First-principles data

When orthorhombic Sr2ZrTiO6 in Amm2, No. 38 (space group Cm before optimization) is calculated with DFT-PBE, the energy per atom referenced to the Amm2 structure is 0.00 meV per atom.
When orthorhombic CaSrZr2O6 in Cmmm, No. 65 is calculated with DFT (LDA) (remark: doubtful: it includes the strain energy of another functional's geometry), the energy per atom referenced to the Amm2 structure is -45.37 meV per atom.
When orthorhombic PbZrO3 in Pnma, No. 62 is calculated with DFT-PBE (remark: doubtful: it includes the strain energy of another functional's geometry), the energy per atom referenced to the Amm2 structure is 5.65 meV per atom.
When orthorhombic BaSrZr2O6 in Amm2, No. 38 (space group Cm before optimization) is calculated with DFT-r2SCAN (remark: doubtful: it includes the strain energy of another functional's geometry), the energy per atom referenced to the Amm2 structure is -0.20 meV per atom.
We ran DFT-PBE on cubic ordered Si0.5Sn0.5 in Fm-3m, No. 225 (remark: doubtful) and found that its energy per atom referenced to the Amm2 structure is 3.14 meV per atom.
We ran DFT (LDA) on tetragonal Pb2HfTiO6 in P4mm, No. 99 (remark: doubtful: it includes the strain energy of another functional's geometry) and found that its energy per atom referenced to the Amm2 structure is -9.86 meV per atom.
We ran MACE-MPA-0 (machine-learned potential) on tetragonal BaTiS3 in P4mm, No. 99 and found that its energy per atom referenced to the Amm2 structure is 3.61 meV per atom.
We ran DFT-PBEsol on rhombohedral ordered Mg0.5Zn0.5O in R-3m, No. 166 and found that its energy per atom referenced to the Amm2 structure is 3.07 meV per atom.
When tetragonal Sr2ZrHfO6 in I4/m, No. 87 is calculated with DFT-PBEsol, the energy per atom referenced to the Amm2 structure is -37.20 meV per atom.
We ran MACE-MPA-0 (machine-learned potential) on tetragonal Sn2ZrTiO6 in P4mm, No. 99 and found that its energy per atom referenced to the Amm2 structure is -8.44 meV per atom.
We ran DFT-r2SCAN on rhombohedral Pb2ZrTiO6 in R3m, No. 160 and found that its energy per atom referenced to the Amm2 structure is -0.19 meV per atom.
We ran DFT-r2SCAN on cubic perovskite BaTiO3 and found that its energy per atom referenced to the Amm2 structure is 8.39 meV per atom.
We ran PET-OMat-S (machine-learned potential) on L11 PtCu in R-3m and found that its energy per atom referenced to the Amm2 structure is -205.2 meV per atom.
When rhombohedral Ba2BiTaO6 in R-3, No. 148 is calculated with DFT-PBE (remark: doubtful: it includes the strain energy of another functional's geometry), the energy per atom referenced to the Amm2 structure is -104.6 meV per atom.
When rhombohedral CoFe in R-3m, No. 166 is calculated with revPBE (remark: doubtful: it includes the strain energy of another functional's geometry), the energy per atom referenced to the Amm2 structure is 81.47 meV per atom.